compound	symmetry	theory	computed difference between the lowest direct and fundamental band gaps (E_dir − E_g) in DD-RSH-CAM [eV]
HfS₂	Pnma	DD-RSH-CAM with spin-orbit coupling	0.00